Calculated properties

Crystal & System & Functional & Remark & Result \\
\hline
ligand substitution in aqueous medium ([Hf(OH)$_4$(H$_2$O)$_2$] + H⁺ + HCO$_3$⁻ ⇄ [Hf(CO$_3$)(OH)$_2$(H$_2$O)$_3$] + H$_2$O) & ligand, in any protonation state: carbonate & PBE0-D3(BJ)/SMD//B3LYP-D4 with 12 explicit outer waters & not checked against measurements, and ωB97M-V/SMD's mean absolute error on binding constants is 1.8 log units & log_10 K (25 °C) 9.2 \\
the gas-phase reaction In(NHMe)3 → In(NHMe)2 + NHMe & - & ωB97M-V//PBE0-D3(BJ) & not checked against measurements & bond dissociation energy at 298 K (as an enthalpy) 262.4 kJ/mol; free energy change ΔG for the reaction at 298 K, 1 bar 210 kJ/mol; free energy change ΔG for the reaction at 500 K, 1 bar 173 kJ/mol; free energy change ΔG for the reaction at 700 K, 1 bar 135 kJ/mol \\
wurtzite AlN with Ga on 8.33% of the cation sites and La on 8.33% of the cation sites & stress-free, one quasi-random Al40Ga4La4N48 cell & LDA & the same calculation in r2SCAN+rVV10 missed its lab check & k_t² 7.5 % \\
monoclinic (P21/c) ZrO2 with Mg on 3.12% of the cation sites and compensating vacancies on 1.56% of the O sites & stress-free, one quasi-random Zr31MgO63 cell & HSE06 & not checked against measurements & shortest cell edge in the pseudocubic setting 5.153 angstrom; intermediate pseudocubic lattice parameter 5.186 angstrom; largest pseudocubic lattice parameter 5.320 angstrom \\
Mo deposition on an Mo(110) substrate by thermal ALD with sequential exposures to Mo(CH$_2$CHCH$_2$)$_4$ and then O$_3$ & doses: 10 Pa for 2 s then 100 Pa for 10 s, with 5 s purges & a mean-field microkinetic model on RPBE//rev-vdW-DF2 (worse than guessing on published processes) & this model missed its lab check; the precursor already loosens a ligand as it lands; the model has no sink for the precursor's carbon, so any that stays limits growth; saturation is unsure, as dense layers rebuild the surface; self-limited growth & net growth per cycle (GPC) of Mo at 400 °C 0.92 atoms/nm² \\
Ga$_{0.75}$Sc$_{0.25}$N (wurtzite), B content 16.7% of cation sites & zero pressure, single Ga$_{28}$Sc$_{12}$B$_8$N$_{48}$ SQS realization, lowest switching path found with all atoms free to move independently, 48 f.u. & HSE06 on r²SCAN+rVV10 geometries & not checked against measurements & energy barrier to polarisation reversal, ΔE$_b$ 27.9 meV per formula unit \\
amorphous indium-zinc oxide (2:1 In:Zn) & Zn atom (bonded to 4 O; 3.45 Å from the defect) at an O vacancy (charge 0; the missing O was bonded to 2 In and 2 Zn; nearest metals In at 1.7 Å, Zn at 2.2 Å, In at 2.4 Å, Zn at 2.6 Å and Zn at 3.3 Å) & LAK on r²SCAN geometries & such values missed their lab check; a learned potential made the glass & C_Q (e²qQ/h) of ⁶⁷Zn 33.2 MHz \\
inward diffusion of O at the Si-terminated MnP-type RhSi(011) surface & axes b < a < c, 1.3 O atoms/nm², from its most stable site up to 2.15 Å deep to that 2.15 to 4.3 Å deep & rev-vdW-DF2 + harmonic transition-state theory & not checked against measurements & log10 k (k in s⁻¹) at 200 °C 9.9; log10 k (k in s⁻¹) at 300 °C 10.5; log10 k (k in s⁻¹) at 400 °C 10.8 \\
free-standing (101) slab of tetragonal (P42/nmc) Hf$_{0.5}$Zr$_{0.5}$O$_2$ with 6 cation layers & indexing basis (a, b, c) = (3.6, 3.6, 5.2) Å, interleaved Hf and Zr planes, 1×2 surface mesh, both faces bare & r²SCAN+rVV10 & not checked against measurements & cation layer 1 effective coordination number (layers numbered from the higher-vacuum-level side) 5.8; cation layer 2 effective coordination number (layers numbered from the higher-vacuum-level side) 6.9; cation layer 3 effective coordination number (layers numbered from the higher-vacuum-level side) 6.8; cation layer 4 effective coordination number (layers numbered from the higher-vacuum-level side) 6.7; cation layer 5 effective coordination number (layers numbered from the higher-vacuum-level side) 6.8; cation layer 6 effective coordination number (layers numbered from the higher-vacuum-level side) 5.7 \\
a-Si$_3$N$_4$ with 4.3 NH$_2$/nm² and 4.3 NH/nm² & reaction N-H* + BCl3 → N-BCl2* + HCl, 10 Pa gas pressure, 1.16 nm² cell & transition-state theory on HSE06-D3(BJ)//r²SCAN+rVV10 & r2SCAN+rVV10 missed its lab check on sticking probabilities; its edge-sharing tetrahedra may be unusually reactive; one patch of a glass that a learned potential made; the adsorbed by-product has given its proton to another atom; the slab has a lower form & log10 of the back-reaction rate constant in s⁻¹ at 250 °C 11.0 \\
wurtzite AlN with Sc on 33.3% of the cation sites & (0001) film at -1% biaxial strain, one quasi-random Al32Sc16N48 cell, uniform polarization reversal through the layered hexagonal structure & r2SCAN & the same calculation in r2SCAN+rVV10 missed its lab check; real films switch at far lower fields & E$_c$,int from the path's maximum slope, forward direction 27.3 MV/cm; theoretical intrinsic coercivity from the steepest slope of the polarization-reversal path, backward 27.3 MV/cm \\
pristine (001) facet of C54-type TiSi$_2$ & Ga atom (bonded to 3 C, and to Si and Ti of the surface) of intact adsorbed GaMe3, surface coverage 0.64 nm⁻² & r²SCAN+rVV10 & the thin slab distorts; the surface is metastable, as it has a lower form; at best metastable, as a reacted form is lower & smallest bonded Ga–C distance 1.99 angstrom; d$_{max}$(Ga–C) 2.05 angstrom; adsorbate–surface Ga–Si bond length 2.46 angstrom; adsorbate–surface Ga–Ti bond length 3.10 angstrom; height z (z = 0 at the top heavy atom of the adsorbate-free surface) 2.2 angstrom \\